Calculated properties

We ran r2SCAN+U shifted to the HSE06 gap on schneiderhöhnite (Fe4As5O13) and found that its computed onset above band gap is 0.04 eV, its onset of direct absorption at 10 per μm is 3.37 eV, its direct absorption at 589 nm is 0.62 per μm and its efficiency of an ideal solar cell 0.5 μm thick by direct absorption is 16.7 %. We ran r2SCAN+rVV10 shifted to the HSE06 gap on Rb5As2Br2 in Cmce and found that its computed onset above band gap is 0.72 eV, its onset of direct absorption at 10 per μm is 1.40 eV, its direct absorption at 589 nm is 0.41 per μm and its efficiency of an ideal solar cell 0.5 μm thick by direct absorption is 6.6 %. We ran r2SCAN shifted to the HSE06 gap on orthorhombic ZnGaON in Pmc21, #26 and found that its computed onset above band gap is 0.21 eV, its onset of direct absorption at 10 per μm is 3.46 eV, its direct absorption at 589 nm is 1.5 per μm and its efficiency of an ideal solar cell 0.5 μm thick by direct absorption is 18.7 %. We ran r2SCAN+rVV10 shifted to the HSE06 gap on tetragonal SrAg2SeS in I4cm, #108 and found that its computed onset above band gap is 0.08 eV, its onset of direct absorption at 10 per μm is 3.16 eV, its direct absorption at 589 nm is 2.4 per μm and its efficiency of an ideal solar cell 0.5 μm thick by direct absorption is 23.4 %.